Computed values

PBEsol on HSE06 geometries run on ordered Hf0.5Zr0.5O2 (space group Pc), aluminum atom occupying a zirconium lattice site, polar orthorhombic phase, Hf and Zr in alternate (001) planes, charge 0, spin 1/2, about C1 symmetry, nucleus: Zr with 7 O at 2.03 to 2.31 Å, 4.79 Å from the atom with the most spin (remark: a lower, rearranged state exists; the isotropic part lacks core polarization) finished: ⁹¹Zr anisotropic hyperfine coupling constant b (A∥ = a + 2b) = -0.99 MHz
DD-PBE0 on HSE06 geometries run on monoclinic ZrO2, missing oxygen atom neighboring a fluorine atom occupying an oxygen lattice site, charge 0, spin 1/2, on the O site with 4 Zr at a mean 2.21 Å and the O site with 3 Zr at a mean 2.09 Å, about C1 symmetry, nucleus: Zr with 7 O at 2.04 to 2.29 Å, 5.81 Å from the atom with the most spin (remark: hardly checked against measurements for such a metal; the orbital term is left out, and may be large; the isotropic part lacks core polarization) finished: ⁹¹Zr anisotropic hyperfine coupling constant b (A∥ = a + 2b) = 0.48 MHz